Formula & System & Functional & Remark & Result \\
\hline
amorphous InGaZnO4 of low density (5.53 g/cm³) & O atom (bonded to 1 In, 1 Ga and 1 Zn; 2.86 Å from the defect) at interstitial H (charge -1; as H on metal; nearest metals Zn at 1.8 Å, In at 1.9 Å, Ga at 2.6 Å, Zn at 2.7 Å and Ga at 3.4 Å) & HSE06 on r2SCAN geometries & such values missed their lab check; a learned potential made the glass; usually not the lowest form at this charge & ¹⁷O quadrupole coupling C_Q (eQV_zz/h) 5.49 MHz \\
conversion of Ru(PF$_3$)* to PF$_3$* and Ru* on the oxygen-covered (9.8 atoms/nm²) (0001) face of ruthenium & surface cell area 1.02 nm² & harmonic transition-state theory on r2SCAN+rVV10//rev-vdW-DF2 & the same calculation in rev-vdW-DF2 missed its lab check on clean surfaces' barriers; the barrier may be too high, as the path starts above the reactants' lowest state; the saddle has no imaginary mode on a rigid slab & 200 °C forward rate constant, log10(k/s⁻¹) 2.1; 300 °C forward rate constant, log10(k/s⁻¹) 3.8; 400 °C forward rate constant, log10(k/s⁻¹) 5.1 \\
amorphous HfO$_2$ surface with an OH density of 6.7 nm⁻² & reaction Hf(NMe2)4 → Hf(NMe2)3* + NMe2* (Hf(NMe2)4 = tetrakis(dimethylamido)hafnium), A = 1.19 nm², P = 10 Pa & transition-state theory on optB88-vdW//r2SCAN+rVV10 & r2SCAN+rVV10 missed its lab check on sticking probabilities; includes a rearrangement of the surface; one patch of a glass that a learned potential made; with estimated vibrations & log10 of the rate constant from the adsorbed state in s⁻¹ at 250 °C 10.7 \\
(111)-oriented Si surface capped with Cl atoms & reaction GeCl2(g) + Cl* → GeCl3* (insertion in a surface bond) at a surface Si atom, 1.15 nm² supercell & transition-state theory on r2SCAN+rVV10 & not checked against measurements & log10 of the reaction rate per free site (s⁻¹) from the gas phase at 1 Torr and 400 °C -8.5; log10 of the reaction rate per free site (s⁻¹) from the gas phase at 1 Torr and 600 °C -6.3; log10 of the reaction rate per free site (s⁻¹) from the gas phase at 1 Torr and 800 °C -4.9; log10 of the reaction rate per free site (s⁻¹) from the gas phase at 1 Torr and 1000 °C -3.9; log10(k$_f$/s⁻¹) at 400 °C starting from the adsorbed pre-reaction complex 0.3; log10(k$_f$/s⁻¹) at 600 °C starting from the adsorbed pre-reaction complex 2.8 \\
ZrCp(NMe2)3 adsorbed on amorphous SiO2 with 4.1 OH per nm² & coverage 0.69 × 10¹⁴ cm⁻², molecular state & r2SCAN+rVV10 & one small patch, and a learned potential made the glass; the surface is metastable, as it has a lower form; at best metastable, as a reacted form is lower in r2SCAN+rVV10 & surface preparation energy (distortion to the adsorption geometry) 0.43 eV; adsorbate distortion energy 0.28 eV; adsorbate-slab interaction energy, excluding deformation energies -2.08 eV; nonlocal vdW term of the adsorption energy -0.60 eV \\
gaseous Ru(allyl)Br(CO)2 & name: (allyl)bromodicarbonylruthenium & ωB97M-V//ωB97X-D3(BJ) & - & spin degeneracy of the electronic ground state 1 \\
non-crystalline Al$_2$O$_3$ with 7.2 F atoms per square nanometre & reaction AlI3* → Al vacancy + AlI3(g) at a top Al atom (originally bonded to 2 O and 2 F), 1.11 nm² surface cell & r2SCAN+rVV10 & not checked against measurements; a state may be metastable; one patch of a glass that a learned potential made; the surface is metastable, as it has a lower form & energy to desorb the etch product 1.96 eV \\
amorphous Si$_3$N$_4$ with 4.3 NH$_2$ and 4.3 NH per 100 Å² of surface & HfCl4 adsorbed on a full inhibitor layer of butyltrihydroxysilane (bound by Si(nBu)(OH)3 + NH2* → SiC4H11O3* + NH3; 3.4 per nm²), 1.16 nm² supercell & HSE06-D3(BJ)//r2SCAN+rVV10 & not checked against measurements; includes a rearrangement of the surface; it binds more strongly between the inhibitors; one patch of a glass that a learned potential made; the slab has a lower form & adsorption energy for molecular (undissociated) adsorption, negative if favourable -1.04 eV \\
clean W(110) surface & reaction Hf(NMe2)4 → Hf(NMe2)3* + NMe2* (Hf(NMe2)4 = tetrakis(dimethylamido)hafnium) at a full inhibitor layer of HCOOH (bound by HCOOH → CHO2* + ½ H2; 7.4 per nm²), A = 1.48 nm², P = 10 Pa & transition-state theory on rev-vdW-DF2//r2SCAN+rVV10 & not checked against measurements; from a constrained structure, not a true saddle; the final products' energy is unknown; the inhibitors move aside, over an unknown barrier; with estimated vibrations & log10 of net reaction events per site per second at 150 °C, disregarding competing reactions -40.3; log10 of net reaction events per site per second at 250 °C, disregarding competing reactions -33.9; log10 of net reaction events per site per second at 350 °C, disregarding competing reactions -29.6 \\